(010)-oriented La₂PdNiCu surface (space group P2₁/m, no. 11), 6.2-Å-thick slab | PET-OMat-S (machine-learned potential) | surface energy: 0.94 J/m²
Sr₂CaNAs (space group Imma, no. 74), C_As, substitution level 1/6 | DFT (LDA) | calculated gap between filled and empty levels: 0.000 eV
CsBi2Br7 (space group P-1), neutral Br interstitial, 40-atom cell | hybrid DFT (HSE06) | calculated widest gap near the Fermi level: 1.885 eV | calculated gap between filled and empty levels: 1.885 eV | net spin moment of the cell: 1 μB | largest spin moment on one atom: 0.495 μB
Y5Au4Al (space group P4/mmm) | r2SCAN+SOC | formation energy: -0.86 eV per atom
LiAgUF8 (space group I-4m2) | hybrid DFT (HSE06) | formation energy: -2.89 eV per atom
(001)-oriented Y₂SnTe₄ surface (space group C2/m, no. 12), 6.8-Å-thick slab | HSE12s+SOC | calculated band gap: 0.00 eV
stannite-type Cu₂HgGeS₄, Pb_Hg, substitution level 1/4 | SevenNet-l3i5 (machine-learned potential) | substitution energy: -0.16 eV
Hf₂Te₃ (space group P2₁/m, no. 11) | DFT (r2SCAN) | volume: 28.5 Å³ per atom
(100)-oriented Hf₂CuIn surface (space group I4/mmm, no. 139), 6.6-Å-thick slab | DFT (r2SCAN) | surface energy: 1.79 J/m²
Sn₃C₂Si₇ (space group Cm, no. 8) | DFT (PBEsol) | density: 4.387 g/cm³ | mean distance to the nearest neighbour: 2.172 Å | lattice constant a: 11.68 Å | lattice constant b: 3.204 Å | lattice constant c: 11.79 Å | β of the conventional cell: 98.42 °
La₄Ni₃Sb₈ (space group Fmm2, no. 42) | hybrid DFT (HSE06) | density of states within about 0.4 eV of the Fermi level: 0.397 states/eV per atom
CoNi₂Pt₂Pd (space group I4̄m2, no. 119) | PET-OMat-S (machine-learned potential) | volume: 13.3 Å³ per atom
TaW₄Mo (space group P2₁/m, no. 11) | r2SCAN+rVV10 | volume: 16.0 Å³ per atom
Ca3MgMo4O16 (space group C2) | DFT (PBEsol) (remark: doubtful) | mean electron effective mass: 8.19 electron masses
Mg₃PtPd, slab cut parallel to the (001) plane, ~9 Å thick ({110} of the parent tetragonal lattice), outermost Mg replaced by Li | hybrid DFT (HSE06) | calculated band gap: 0.00 eV
(001)-oriented scheelite-type RbO₄I surface, 12.9-Å-thick slab | HSEsol | calculated band gap: 4.71 eV
Sr₂Cu₄InGe₃ (space group P4̄m2, no. 115), neutral v_Cu (site 1 of 3), supercell size: 30 atoms | OFR2 | density of states within about 0.4 eV of the Fermi level: 0.458 states/eV per atom
(101̄0)-oriented PtPd₂Te₆ surface (space group R3̄, no. 148), 8.1-Å-thick slab | DFT (LDA) (remark: doubtful: it includes the strain energy of another functional's geometry) | surface energy: 0.96 J/m²
Sc₃In₂GaN₆ (space group P3̄m1, no. 164), neutral v_Sc (site 2 of 2), supercell size: 36 atoms | DFT (PBEsol) (remark: doubtful) | net spin moment of the cell: 0.398 μB | largest spin moment on one atom: 0.034 μB
Na₅NpO₆ (space group C2/m, no. 12), F_O (site 1 of 2), substitution level 1/18 | PBEsol+U | net spin moment of the cell: 1 μB | largest spin moment on one atom: 0.986 μB
Ta₂PdSe₆ (space group C2/m, no. 12), Hf_Ta, substitution level 1/6 | HSE06+D3(BJ) (remark: doubtful: it includes the strain energy of another functional's geometry) | substitution energy: -1.06 eV
Hf₅C₄N (space group I4/m, no. 87) | DFT (r2SCAN) | volume: 12.3 Å³ per atom
HfNi2Si2 (space group I4/mmm), Pd substituting for Si, 25% Pd | LAK | density of states within about 0.4 eV of the Fermi level: 0.681 states/eV per atom
FePt3Ga (space group C2/c), (001) surface, 4.4 Å film | DFT (PBEsol) | net magnetic moment: 0.76 μB per atom
CaPt₃P (space group I4mm, no. 107), neutral Caᵢ, supercell size: 25 atoms | DFT (r2SCAN) | density of states within about 0.4 eV of the Fermi level: 0.352 states/eV per atom
VPt (space group P4/mmm), (101) surface, 11.0 Å film | MEAM (force field) | surface energy: 2.34 J/m²
In₃As₂Sb (space group P3̄m1, no. 164), neutral As_In (next to 6 As), 24-atom supercell, elemental reference states | hybrid DFT (HSE06) (remark: doubtful: it includes the strain energy of another functional's geometry) | formation energy: 0.70 eV
Nb₂MoCu (space group P4/mmm, no. 123) | hybrid DFT (HSE06) | density of states within about 0.4 eV of the Fermi level: 0.613 states/eV per atom
In4GaAsSb4 (space group Imm2) | PET-MAD-S 1.6 (machine-learned potential) | elastic Debye temperature: 212.9 K
SrCu (space group R-3m) | r2SCAN+SOC (remark: doubtful: it includes the strain energy of another functional's geometry) | formation energy: -0.08 eV per atom
Ba2IrO4 (space group I4/mmm), Lu substituting for Ba, 1 in 10 | vdW-DF2 (remark: doubtful: it includes the strain energy of another functional's geometry) | substitution energy: -0.62 eV
Mg2GeO4 (space group Fddd), (001) surface, 8.1 Å film | DFT (PBEsol) | ionization potential: 6.71 eV